Crystal; Symmetry; Case; Method; Result
Rb2Pu(PO4)2; P-3; -; r2SCAN+U; "sizes of spin moments (with spin-orbit coupling, Pu) 3.43 μB; net spin moment (with spin-orbit coupling) 3.85 μB per formula unit"
MgSnGeBr6; P42nm; 119Sn Mössbauer spectrum; r2SCAN+rVV10; "isomer shift against CaSnO3 or SnO2 (Sn) 4.24 mm/s; quadrupole splitting (Sn) 0.24 mm/s; field gradient Vzz (Sn) 2.55 ×10²¹ V/m²; field gradient's asymmetry (Sn) 0.97"